{"formula": "Ga8Zn3Sr3", "sg": "Immm", "xc": "DFT-r2SCAN", "zinc 3d occupation number per atom": 10, "Zn 3d-band center vs. E_F (occupied states) [eV]": -7.60, "gallium 4s occupation number per atom": 1.2, "Ga 4s-band center vs. E_F (occupied states) [eV]": -6.42, "gallium 4p occupation number per atom": 2.5, "Ga 4p-band center vs. E_F (occupied states) [eV]": -3.03}
{"formula": "InYb3C", "sg": "Pm-3m", "xc": "DFT-r2SCAN", "mass per unit volume [g/cm^3]": 9.19}
{"formula": "In4Pt4Sc3", "sg": "Immm", "xc": "DFT-r2SCAN", "width of the photon-energy range with hyperbolic dispersion [eV]": 0.00, "average interband contribution to Im(ε) in the 800–2500 nm range": 47}
{"formula": "Pt8Rh2Fe", "sg": "C2/m", "xc": "DFT-r2SCAN", "partial DOS of Fe 3d states at E_F per eV and Fe atom": 0.43, "partial DOS of Rh 4d states at E_F per eV and Rh atom": 1.51, "partial DOS of Pt 5d states at E_F per eV and Pt atom": 0.89}
{"formula": "Ba5Ge2Br2", "sg": "Cmce", "xc": "r2SCAN+rVV10 shifted to the HSE06 gap", "zero-frequency electronic refractive index": 3.50, "electronic dielectric constant": 12.2, "optical constant n at 589 nm": 2.81, "optical birefringence (λ → ∞)": 0.456, "Δn at 589 nm": 0.217, "photon energy hν at the 1 per micron onset of direct absorption [eV]": 0.53}
{"formula": "hocartite (SnFeAg2S4)", "xc": "DFT-r2SCAN", "Bader volume averaged over Ag sites [Å3]": 22.1, "Bader volume averaged over Fe sites [Å3]": 13.4, "Bader volume averaged over Sn sites [Å3]": 19.2, "Bader volume averaged over S sites [Å3]": 26.6}
{"formula": "MnGdON", "sg": "P4/nmm", "xc": "DFT-r2SCAN", "V/N [Å3/atom]": 14.8}
{"formula": "RhNiVNb", "sg": "Pmmm", "xc": "DFT-r2SCAN", "niobium 4d occupation number per atom": 4.3, "Nb 4d-band center vs. E_F (occupied states) [eV]": -2.75, "vanadium 3d occupation number per atom": 3.9, "V 3d-band center vs. E_F (occupied states) [eV]": -1.85, "nickel 3d occupation number per atom": 8.8, "Ni 3d-band center vs. E_F (occupied states) [eV]": -2.15}